Computed values

At the r2SCAN on HSE06 geometries level, a Be–S defect pair (BeC–SC) in C (Fd-3m, #227) (charge -1, spin 1/2, about Cs symmetry, nucleus: C with 4 C at 1.54 to 1.56 Å, 2.96 Å from the atom with the most spin) (remark: in a test radical the isotropic part was over 25% off the all-electron value) shows an isotropic ¹³C hyperfine coupling constant of 28.1 MHz and a dipolar ¹³C hyperfine coupling constant T (A∥ = a_iso + 2T) of 1.17 MHz.

At the r2SCAN on HSE06 geometries level, a S–vacancy defect pair (SC–VSi) in 4H-SiC (4H polytype, charge -1, spin 1/2, on the hexagonal site of C and the quasi-cubic site of Si, about C1 symmetry, nucleus: C with 4 Si at 1.88 to 1.90 Å, 2.9 Å from the atom with the most spin) (remark: in a test radical the isotropic part was over 25% off the all-electron value) shows an isotropic ¹³C hyperfine coupling constant of 20.9 MHz and a dipolar ¹³C hyperfine coupling constant T (A∥ = a_iso + 2T) of 4.50 MHz.